Simulation summary

| formula | symmetry | case | theory | result |
|---|---|---|---|---|
| CIn2S | I-42d | +4.5% uniaxial strain along [110] | HSE06 | mean transverse strain -1.377 % |
| Lu2InSi2 | Immm | - | r2SCAN | density 8.464 g/cm³; mean distance to the nearest neighbour 2.667 Å; lattice constant a 4.152 Å; lattice constant b 5.923 Å; lattice constant c 8.312 Å; mean distance from the In site to its 4 nearest neighbours 2.743 Å |